According to r2SCAN+rVV10, a shorted capacitor of monoclinic (P21/c) HfO2 (001) between RuAl(110) electrodes (8 cation planes thick, clamped to the polar phase's lattice, twofold axis a along the polar phase's long axis, CsCl-type RuAl strained to fit the film, abrupt single-domain model) (remark: the same calculation in HSE06 missed its lab check) has an interfacial EC − EF (top and bottom average) of 1.55 eV and a two-interface average hole barrier Φh of 3.08 eV. According to LDA on r2SCAN+rVV10 geometries, an MFM capacitor at V = 0 (film: Pca21 Hf0.5Zr0.5O2 (111), both electrodes: Ru (0001)) (6 cation planes thick, ordered alloy, hcp Ru strained to fit the film, single domain, polarization counted from cubic fluorite, with Ga in place of all the outermost cations and 1/2 O removed for each outermost cation at its top interface, polarized away from the top interface) (remark: the same calculation in HSE06 missed its lab check) has a Φn (P pointing away from the interface) of 1.88 eV, an electron barrier height for polarization directed toward the interface of 1.69 eV, an EF − EV at the interface that the polarisation points away from of 2.01 eV and an EF − EV at the interface that the polarisation points towards of 2.20 eV.